{"formula": "CaIrTa", "sg": "P4/nmm, tetragonal", "xc": "r²SCAN-L", "calculated band gap [eV]": 0.00}
{"formula": "HfZr3Mn4Rh4Ge4", "sg": "P-43m", "xc": "LC-ωPBE", "calculated band gap [eV]": 4.90}
{"formula": "foordite (tin niobate)", "case": "(001) face, 11.1 Å thick", "xc": "DFT-PBEsol", "calculated band gap [eV]": 2.18, "experiment": "bulk SnNb2O6 (C2/c): optical gap 2.3 eV (powder, diffuse reflectance)"}
{"formula": "AlCu5Hg2", "sg": "Fmmm, orthorhombic", "xc": "r²SCAN+D3(BJ)+SOC", "calculated band gap [eV]": 0.00}
{"formula": "Rb3KNa2Li2Te4", "sg": "Fmm2", "xc": "DFT-HSE06", "calculated band gap [eV]": 2.93}
{"formula": "(110)-oriented Cl2HgO2Pb2 surface", "sg": "C2/m, monoclinic", "case": "3.7 Å thick", "xc": "DFT-PBEsol", "calculated band gap [eV]": 3.18}
{"formula": "(110)-oriented Ag2GeS4Si surface", "sg": "Pmn21, orthorhombic", "case": "10.3 Å thick", "xc": "LAK", "calculated band gap [eV]": 2.49}
{"formula": "(001)-oriented AuHgS surface", "sg": "C2/m, monoclinic", "case": "6.5 Å thick", "xc": "EV93", "calculated band gap [eV]": 0.00}
{"formula": "Cd2HgSTe4Zn2", "sg": "C2, monoclinic", "xc": "DFT-r2SCAN", "calculated band gap [eV]": 0.96}
{"formula": "(110)-oriented Cu2GaZr surface", "sg": "Fm-3m, cubic", "case": "6.5 Å thick", "xc": "DFT-HSE06", "calculated band gap [eV]": 0.00}
{"formula": "As3Ca2Cu4Ge", "sg": "P-4m2, tetragonal", "xc": "DFT-r2SCAN", "calculated band gap [eV]": 0.00}
{"formula": "S2Se4Sn2V", "sg": "Cm, monoclinic", "case": "2D form, 1-layer", "xc": "DFT (LDA)", "calculated band gap [eV]": 0.00}
{"formula": "O3Sr4", "sg": "P-43m, cubic", "xc": "DFT-PBEsol", "calculated band gap [eV]": 0.38}
{"formula": "AuCs2CuI6", "sg": "I4/mmm, tetragonal", "xc": "DFT-HSE06", "calculated band gap [eV]": 1.60}
{"formula": "PdTe2Zr6", "sg": "P-62m, hexagonal", "xc": "HISS", "calculated band gap [eV]": 0.00}
{"formula": "(101)-oriented Cr2RuV3 surface", "sg": "P4/mmm, tetragonal", "case": "11.0 Å thick", "xc": "HSEsol", "calculated band gap [eV]": 0.00}
{"formula": "HfTi2Sb", "sg": "P21/m", "xc": "DFT-PBEsol", "calculated band gap [eV]": 0.00}
{"formula": "YNiAl2", "sg": "Cmcm", "xc": "r²SCAN+rVV10", "calculated band gap [eV]": 0.00}
{"formula": "(111)-oriented Ga3Mg surface", "sg": "Pm-3m, cubic", "case": "9.5 Å thick", "xc": "DFT-PBEsol", "calculated band gap [eV]": 0.00}
{"formula": "BaCaZn", "sg": "I4mm", "xc": "DFT-HSE06", "calculated band gap [eV]": 0.00}
{"formula": "(010)-oriented GeI3Tl surface", "sg": "Pnma, orthorhombic", "case": "6.5 Å thick", "xc": "sX-LDA", "calculated band gap [eV]": 2.45}
{"formula": "(110)-oriented AlRu2Ta3 surface", "sg": "P4/mmm, tetragonal", "case": "4.2 Å thick", "xc": "DFT-r2SCAN", "calculated band gap [eV]": 0.00}
{"formula": "(10-10)-oriented As2Ti6Zn surface", "sg": "P-62m, hexagonal", "case": "5.9 Å thick", "xc": "HSE12s", "calculated band gap [eV]": 0.00}
{"formula": "CuGe2As3", "sg": "Cc", "case": "(010) surface, 11.9 Å film", "xc": "DFT-HSE06", "remark": "doubtful: so small a gap may close between the k-points", "calculated band gap [eV]": 0.07}
{"formula": "(0001)-oriented In4Rh3 surface", "sg": "R-3m, rhombohedral", "case": "14.5 Å thick", "xc": "DFT-HSE06", "calculated band gap [eV]": 0.00}
{"formula": "(110)-oriented AuCu surface", "sg": "I41/amd, tetragonal", "case": "12.0 Å thick", "xc": "DFT-HSE06", "calculated band gap [eV]": 0.00}
{"formula": "Cr4V5Zn", "sg": "P4/mmm, tetragonal", "xc": "DFT-HSE06", "calculated band gap [eV]": 0.00}
{"formula": "Au3CuIn2Ir2Sc8", "sg": "Pm, monoclinic", "xc": "DFT-HSE06", "calculated band gap [eV]": 0.00}
{"formula": "(010)-oriented CoTa surface", "sg": "Cmcm, orthorhombic", "case": "12.4 Å thick", "xc": "HISS", "calculated band gap [eV]": 0.00}
{"formula": "MoNbSi", "sg": "Pnma, orthorhombic", "xc": "DFT-HSE06", "calculated band gap [eV]": 0.00}
{"formula": "(010)-oriented CLaO surface", "sg": "C2/m, monoclinic", "case": "5.9 Å thick", "xc": "DFT-PBEsol", "calculated band gap [eV]": 2.65}
{"formula": "PbCd2SeTe2", "sg": "Cm", "case": "(010) surface, 6.8 Å film", "xc": "DFT-HSE06", "calculated band gap [eV]": 1.87}